Simulation summary

| formula | symmetry | system | theory | remark | μ_Co in the PAW sphere at defect charge state q = +1 [Bohr magnetons] | μ_Co in the PAW sphere at defect charge state q = 0 [Bohr magnetons] | μ_Co in the PAW sphere at defect charge state q = -2 [Bohr magnetons] | μ_Co in the PAW sphere at defect charge state q = -3 [Bohr magnetons] |
|---|---|---|---|---|---|---|---|---|
| Pb2ZrTiO6 (PZT 50/50) | #160 | Co_Zr | r2SCAN | this charge state isn't settled | 1.20 | 0.82 | 2.63 | 2.13 |